Computed values

At the r²SCAN+D3(BJ) level, a freestanding sheet of tetragonal BiIO [P4/nmm] (thickness 1 layer) shows an energy of cleavage of 0.27 J/m2. At the rev-vdW-DF2 level, a sheet of CuGaO2 [R3m] (2 layers) (remark: doubtful) shows an energy of cleavage of 0.30 J/m2. At the MACE-MPA-0+D3(BJ) (machine-learned potential) level, a freestanding sheet of BiSSbTe₂ [R3m] (layer count 2) shows an energy of cleavage of 0.41 J/m2. According to r²SCAN+D3(BJ), a freestanding sheet of WS₃ (tungsten sulfide) [P4/ncc] (thickness 1 layer) has an energy of cleavage of 0.35 J/m2. At the PBE+D3(BJ) level, a sheet of MoReS4 [Pm] (1 layer) shows an energy of cleavage of 0.58 J/m2. According to PET-OMat-S+D3(BJ) (machine-learned potential), a freestanding sheet of GaIn₅Se₄Te₂ [Cm] (thickness 1 layer) has an energy of cleavage of 0.31 J/m2. At the PBE+D3(BJ) level, a freestanding sheet of Cd₂ClI₃ [R3̄m] (layer count 2) shows an energy of cleavage of 0.20 J/m2. According to PET-OMat-S+D3(BJ) (machine-learned potential), a sheet of BiSb3Se3Te3 [Pm] (1 layer) has an energy of cleavage of 0.40 J/m2. According to r²SCAN+rVV10, a freestanding sheet of MoSSe [Cm] (layer count 3) has an energy of cleavage of 0.37 J/m2. At the PBE+D3(BJ) level, a freestanding sheet of BrPZn₂ [R3m] (layer count 3) shows an energy of cleavage of 0.32 J/m2. According to rev-vdW-DF2, a freestanding sheet of Mo₂SSe₃ [Pmn2₁] (thickness 1 layer) has an energy of cleavage of 0.36 J/m2. At the PET-MAD-S 1.6+D3(BJ) (machine-learned potential) level, a freestanding sheet of Bi₃S₂SbSe₃Te [Cm] (layer count 2) shows an energy of cleavage of 0.37 J/m2. According to MACE-MPA-0+D3(BJ) (machine-learned potential), a freestanding sheet of CdGeI₄ [Pm] (layer count 3) has an energy of cleavage of 0.21 J/m2. According to PBE+D3(BJ), a freestanding sheet of HLiO [P4/nmm] (layer count 4) has an energy of cleavage of 0.47 J/m2. At the LDA level, a sheet of MgGeSi2O6 [R3] (2 layers) shows an energy of cleavage of 0.37 J/m2. At the PET-OMat-S+D3(BJ) (machine-learned potential) level, a freestanding sheet of ε-InSe (layer count 3) shows an energy of cleavage of 0.32 J/m2. According to vdW-DF-cx, a freestanding sheet of Bi₂S₆SbY [Cm] (layer count 2) has an energy of cleavage of 0.34 J/m2. At the r²SCAN+D3(BJ) level, a freestanding sheet of AsCl₃I₃Sb [P3] (thickness 1 layer) shows an energy of cleavage of 0.14 J/m2. At the optB88-vdW level, a freestanding sheet of 2H-NbS₂ [P6₃/mmc] (layer count 4) shows an energy of cleavage of 0.47 J/m2. According to LDA, a freestanding sheet of alpha-MoTe₂ (layer count 3) has an energy of cleavage of 0.25 J/m2. According to CHGNet 0.3.0+D3(BJ) (machine-learned potential), a sheet of Sn4TeS3Se4 [P3m1] (1 layer) has an energy of cleavage of 0.41 J/m2. According to PET-MAD-S 1.6+D3(BJ) (machine-learned potential), a freestanding sheet of GeS₂ [P4₂/nmc] (layer count 4) has an energy of cleavage of 0.31 J/m2. At the LDA level, a freestanding sheet of 1T-GeI₂ (thickness 1 layer) shows an energy of cleavage of 0.15 J/m2. According to PBE+D3(BJ), a freestanding sheet of In₃GaS₄ (indium gallium sulfide) [Cm] (thickness 1 layer) has an energy of cleavage of 0.30 J/m2. According to PBE+D3(BJ), a sheet of MoReS2Te2 [Cm] (1 layer) has an energy of cleavage of 0.73 J/m2. At the PBE+D3(BJ) level, a freestanding sheet of AsGeSe [Pnna] (thickness 1 layer) shows an energy of cleavage of 0.36 J/m2. According to PET-OMAD-S+D3(BJ) (machine-learned potential), a freestanding sheet of Bi₂Te₃ (bismuth telluride) [R3̄m] (layer count 3) has an energy of cleavage of 0.71 J/m2. According to PET-OMAD-S+D3(BJ) (machine-learned potential), a sheet of InGaSSe [R3m] (2 layers) has an energy of cleavage of 0.48 J/m2. At the PBE+D3(BJ) level, a freestanding sheet of PtS₂Se₂Sn [C2/m] (layer count 2) shows an energy of cleavage of 0.37 J/m2. According to LDA, a freestanding sheet of BiS₃Sb₃Te₃ [Cm] (thickness 1 layer) has an energy of cleavage of 0.35 J/m2. At the PBE+rVV10L level, a freestanding sheet of NbSSe [P6₃mc] (thickness 1 layer) (remark: doubtful: it includes the strain energy of another functional's geometry) shows an energy of cleavage of 0.28 J/m2. At the optB88-vdW level, a freestanding sheet of TiS₂ (titanium sulfide) [P3̄m1] (thickness 1 layer) shows an energy of cleavage of 0.48 J/m2.